Q: What does r²SCAN give for orthorhombic BaGeN₂ (Cmce)?
A: The net moment is 0.00 μB/atom.

Task: estimate the r2SCAN+rVV10 result for NaPrF4 (P1) (remark: 4f moments left out).
Answer: net moment 0.00 μB/atom

Q: What does r2SCAN+rVV10 give for monoclinic Al₂Si₂O₇ (C2/c)?
A: The net moment is 0.00 μB/atom.

Q: What does HSE give for tetragonal Sr₄Sb₂Te (I4̄2d)?
A: The net moment is 0.00 μB/atom.

Task: estimate the GGA-PBEsol result for hexagonal Hf₅Si₃N (P6₃/mcm).
Answer: net moment 0.00 μB/atom

Task: estimate the r2SCAN+rVV10 result for monoclinic RbAu₂Sb₂ (C2/m).
Answer: net moment 0.00 μB/atom

Q: What does r²SCAN give for tetragonal PdGe (P4/nmm)?
A: The net moment is 0.00 μB/atom.

Task: estimate the HSE result for orthorhombic ZnHfN₂ (Pna2₁).
Answer: net moment 0.00 μB/atom

Task: estimate the r²SCAN result for cubic ZrAu₂Cd (Fm3̄m).
Answer: net moment 0.00 μB/atom

Task: estimate the r2SCAN+rVV10 result for Sr3Ga2P4 (C2/c).
Answer: net moment 0.00 μB/atom

Q: What does r2SCAN+rVV10 give for trigonal MnGe₂I₆ (P3̄1m)?
A: The net moment is 0.00 μB/atom.

Q: What does r²SCAN give for monoclinic ZnSiAsP (Cc)?
A: The net moment is 0.00 μB/atom.